1. hexagonal CoSe(10-10) (space group P63/mmc, no. 194), thickness t = 6.2 Å: PBE WF 4.75 eV
2. LiIrGa2, (110) surface slab, approximately 8 Å thick, with Mg on the outermost Li sites: RPBE WF 3.73 eV
3. NbN (space group I41md), (110) surface, 4.1 Å film: PBE WF 2.88 eV; vs measured: NbN (phase not stated): work function 3.92 eV
4. trigonal HfZr2N3(10-10) (space group P-3m1, no. 164), thickness t = 5.6 Å: optB88-vdW WF 4.01 eV
5. Ta2NbSi6 (space group C222), (001) surface, 19.8 Å film: r2SCAN WF 4.21 eV
6. Nb2W2MoS10, S-site Sb (site 4 of 5) in a sheet, 1 out of 20: PBEsol (remark: doubtful) WF 5.56 eV
7. orthorhombic TiTaGe2(010) (space group Amm2, no. 38), thickness t = 6.0 Å: PBEsol WF 3.89 eV
8. tetragonal AuSn2(001) (space group I4/mmm, no. 139), thickness t = 19.4 Å: rev-vdW-DF2 WF 4.32 eV
9. orthorhombic Ni2Ge(100), thickness t = 10.3 Å: PBE WF 4.62 eV
10. orthorhombic ZrSi2(110) (space group Fddd, no. 70), thickness t = 6.6 Å: r2SCAN WF 3.89 eV; vs measured: ZrSi2 (Cmcm): work function 3.9 eV
11. orthorhombic W3Ge2Si4(100) (space group Fmm2, no. 42), thickness t = 6.9 Å: PBE WF 4.37 eV
12. t-Te(0001), thickness t = 4.0 Å: PBEsol WF 4.12 eV; vs measured: Te (P3121): work function 4.8 eV (approximate value)